Computed values

Within RPBE, tantalum substituted for silicon at the (112)[1-10] symmetrical tilt grain boundary in C11b-structured MoSi2 (one solute atom per 0.82 nm²) (remark: not checked against measurements; the solute relaxes over 1 Å off that site) is found to have a segregation energy from a substitutional site in bulk MoSi2 (negative if bound) (most stable site) of -2.09 eV.